Computed values

Q: What does PBE+D3(BJ) give for Mo4S5SeTe2 [P3m1, No. 156]?
A: The lattice constant a is 3.250 Å and the lattice constant c is 25.10 Å.

Q: What does PBEsol give for substitutional tellurium on the selenium site (Te_Se) in Mo3CsSe3 [P63/m, No. 176] (site fraction 1/12)?
A: The lattice constant a is 9.627 Å, the lattice constant c is 4.479 Å, the mean distance from the doped site to its 4 nearest neighbours is 2.812 Å and the change in volume per atom is 1.364 %.

Task: estimate the PBE result for GeSi2 [P-1, No. 2].
Answer: lattice constant a 3.940 Å, lattice constant b 6.813 Å and lattice constant c 10.41 Å

Q: What does PBE give for Zn2SSe [P3m1, No. 156] ((0001) biaxial strain, ε∥ = -3%)?
A: The lattice constant a is 3.830 Å and the lattice constant c is 6.598 Å.

Q: What does PBEsol give for IrRu2 [P-3m1, No. 164]?
A: The lattice constant a is 2.675 Å, the lattice constant c is 6.572 Å, the density is 16.08 g/cm³, the mean distance to the nearest neighbour is 2.641 Å and the shortest distance between two atoms is 2.624 Å.

Q: What does PBEsol give for substitutional gallium on the zinc site (Ga_Zn) in Al2ZnO4 [I41/amd, No. 141] (site fraction 1/4)?
A: The lattice constant a is 5.759 Å, the lattice constant c is 8.137 Å, the mean distance from the doped site to its 4 nearest neighbours is 1.970 Å and the change in volume per atom is 1.647 %.

Task: estimate the PBE result for substitutional sulfur on the iodine site (S_I) (4-fold site) in PbCsI3 [I4/mcm, No. 140] (x_S = 16.7%).
Answer: lattice constant a 8.504 Å, lattice constant c 12.91 Å, mean distance from the doped site to its 2 nearest neighbours 2.642 Å and change in volume per atom -8.421 %

Q: What does r²SCAN+D3(BJ) give for As substituting for Se (site 3 of 3) in Ta2SSe3 [P3m1] (1 in 12)?
A: The lattice constant a is 3.419 Å, the mean distance from the doped site to its 3 nearest neighbours is 2.581 Å and the change in volume per atom is -0.771 %.

Q: What does PBEsol give for substitutional sulfur on the nitrogen site (S_N) in Hf4C3N [Cmmm, No. 65] (site fraction 1/4)?
A: The lattice constant a is 6.546 Å, the lattice constant b is 9.244 Å, the lattice constant c is 3.269 Å, the mean distance from the doped site to its 6 nearest neighbours is 2.448 Å and the change in volume per atom is 2.684 %.

Task: estimate the r2SCAN result for substitutional hafnium on the niobium site (Hf_Nb) in AlNbTiC [P-3m1, No. 164] (site fraction 1/8).
Answer: lattice constant a 3.088 Å, lattice constant c 13.89 Å, mean distance from the doped site to its 3 nearest neighbours 2.223 Å and change in volume per atom 0.785 %

Q: What does PBE+D3(BJ) give for substitutional oxygen on the arsenic site (O_As) (6-fold site) in As2Te3 [C2/m, No. 12] (x_O = 12.5%)?
A: The lattice constant a is 13.24 Å, the lattice constant b is 4.071 Å, the lattice constant c is 10.01 Å, the mean distance from the doped site to its 6 nearest neighbours is 2.866 Å and the change in volume per atom is -2.982 %.

Q: What does PBE+D3(BJ) give for substitutional antimony on the tellurium site (Sb_Te) (site 3 of 3) in Mo4S3Se2Te3 [Cm, No. 8] (site fraction 1/6)?
A: The lattice constant a is 26.42 Å, the lattice constant b is 3.274 Å, the lattice constant c is 5.693 Å, the mean distance from the doped site to its 3 nearest neighbours is 2.776 Å and the change in volume per atom is -1.046 %.